When tetragonal K2LiAgSe2 (P-4m2, No. 115) is calculated with vdW-DF2, the G_H is 12.65 GPa, the Hill Young's modulus E_H is 32.59 GPa, the energy relative to the composition-weighted average of KAgSe and KLiSe in their P4/nmm forms is 0.795 meV per atom, the Poisson's ratio (Voigt–Reuss–Hill average) is 0.288, the polycrystalline longitudinal sound velocity is 3.475 km/s and the transverse elastic wave velocity in the polycrystal is 1.896 km/s.
We ran MACE-MPA-0 (machine-learned potential) on monoclinic Ca4SnGeTe6 (C2/m, No. 12) and found that its G_H is 24.51 GPa, its Hill Young's modulus E_H is 60.96 GPa, its maximum zone-centre phonon frequency ω_max of the modelled cell is 190.9 cm-1, its Poisson's ratio (Voigt–Reuss–Hill average) is 0.243, its polycrystalline longitudinal sound velocity is 3.874 km/s and its transverse elastic wave velocity in the polycrystal is 2.256 km/s.